Simulation summary

Formula  Symmetry  System  Functional  Result
CsLiO3Pb  P21/m, No. 11  -  r2SCAN+rVV10  density 6.55 g/cm3; energy relative to the most stable decomposition products 7 meV atom⁻¹; cohesive energy of the solid 3.86 eV/atom
CuFeMnO4  Imma, No. 74  -  DFT (r2SCAN)  density 5.34 g/cm3; energy relative to the most stable decomposition products 29 meV atom⁻¹; cohesive energy of the solid 4.86 eV/atom
ordered W0.5Mo0.5O3  P3, No. 143  -  DFT (r2SCAN)  density 5.22 g/cm3; energy relative to the most stable decomposition products 11 meV atom⁻¹; cohesive energy of the solid 6.01 eV/atom
BeF4Mg  Cmcm, No. 63  -  DFT (PBE)  density 2.70 g/cm3; energy relative to the most stable decomposition products 37 meV atom⁻¹; cohesive energy of the solid 4.99 eV/atom
O6Os2Pb  Cmmm, No. 65  -  DFT (r2SCAN)  density 9.36 g/cm3; energy relative to the most stable decomposition products 76 meV atom⁻¹; cohesive energy of the solid 5.12 eV/atom
KHf2S4  P2/m  no spin  DFT (PBE)  density 4.82 g/cm3; cohesive energy of the solid 5.30 eV/atom; total density of states (TDOS) at EF 0.32 per eV per atom
BeS4Tb2  Pm, No. 6  -  r2SCAN+rVV10  density 4.74 g/cm3; energy relative to the most stable decomposition products 177 meV atom⁻¹
HLiO6Ta2  Pmn21, No. 31  -  r2SCAN+rVV10  density 7.37 g/cm3; cohesive energy of the solid 6.50 eV/atom
VMn2Sb3  P6322  -  DFT (r2SCAN)  density 6.75 g/cm3; energy relative to the most stable decomposition products 8 meV atom⁻¹; cohesive energy of the solid 3.37 eV/atom; total density of states (TDOS) at EF 0.40 per eV per atom
Na2O12P4Sn  P4/n, No. 85  -  DFT (r2SCAN)  density 3.30 g/cm3; energy relative to the most stable decomposition products 21 meV atom⁻¹; cohesive energy of the solid 5.05 eV/atom
LiPbPd  P63/mmc, No. 194  -  DFT (r2SCAN)  density 9.45 g/cm3; energy relative to the most stable decomposition products -13 meV atom⁻¹; cohesive energy of the solid 3.25 eV/atom; total density of states (TDOS) at EF 0.33 per eV per atom
LiScCu2Sb2  P-3m1  -  DFT (r2SCAN)  density 6.41 g/cm3; energy relative to the most stable decomposition products 41 meV atom⁻¹; cohesive energy of the solid 3.59 eV/atom; total density of states (TDOS) at EF 0.11 per eV per atom